Simulation summary

Au4 Ba1 Ca2 Sr1 (#166) by r2SCAN → C11 69.9 GPa, C12 39.8 GPa, C13 27.1 GPa, C33 27.4 GPa, C44 19.9 GPa, C14 -1.5 GPa
Ag4 Cu2 La3 (#12) by r2SCAN → C46 3.8 GPa
C11H11NO2 (#4) by r2SCAN+rVV10 → C44 7.0 GPa, C55 11.7 GPa, C66 8.0 GPa, C15 -3.9 GPa, C25 -2.5 GPa, C35 1.8 GPa
Cu2 In1 S1 Te2 (#9) by r2SCAN+rVV10 → C11 94.3 GPa, C12 48.2 GPa, C13 43.2 GPa, C22 97.2 GPa, C23 43.7 GPa, C33 96.9 GPa